Calculated properties

PBE gives CoCu$_3$Al$_5$ (P2/m) (external pressure of 2 GPa) a mean density of states in a window of roughly ±0.2 eV centred on E$_F$ of 0.428 states/eV per atom and a spin polarization ratio near the Fermi energy of -11.23 %. PBE+D3(BJ) gives Sc$_2$Bi$_2$As$_3$Cl$_3$ (C2/m) a mean density of states in a window of roughly ±0.2 eV centred on E$_F$ of 0.141 states/eV per atom. PBE gives PdCuIn4 (I422) a mean density of states in a window of roughly ±0.2 eV centred on E$_F$ of 0.416 states/eV per atom. PBEsol gives SrNi$_2$Ag$_3$ (P6/mmm) ((0001)-plane biaxial strain: +1%, cell clamped out of plane) (remark: doubtful) a mean density of states in a window of roughly ±0.2 eV centred on E$_F$ of 0.573 states/eV per atom. LDA gives rock-salt ZrN a mean density of states in a window of roughly ±0.2 eV centred on E$_F$ of 0.321 states/eV per atom, a ⟨v$_F$⟩ of 10.51 10⁵ m/s, a polycrystalline shear modulus in the Voigt-Reuss-Hill approximation of 168.3 GPa, an isotropic Young's modulus in the Voigt–Reuss–Hill (VRH) scheme of 421.4 GPa, an elastic tensor component C$_{11}$ of 623.1 GPa and an elastic tensor component C$_{12}$ of 113.9 GPa. Experiment gives it a shear modulus of 160 GPa, a Young's modulus of 510 GPa (fcc), a C11 of 471 GPa (rock salt) and a C12 of 88 GPa (rock salt). PBEsol gives CrMnP$_2$ (Pnnm) a mean density of states in a window of roughly ±0.2 eV centred on E$_F$ of 0.621 states/eV per atom, a spin polarization ratio near the Fermi energy of 3.16 % and a maximum spin magnetic moment on a single atom of 0.759 μB. PW91 predicts that Mn$_6$IrAu (P$\bar{6}$m2) (remark: doubtful) has a mean density of states in a window of roughly ±0.2 eV centred on E$_F$ of 0.596 states/eV per atom. PBEsol predicts that Ni2AsI (R3m) has a mean density of states in a window of roughly ±0.2 eV centred on E$_F$ of 0.935 states/eV per atom and a ⟨v$_F$⟩ of 3.961 10⁵ m/s.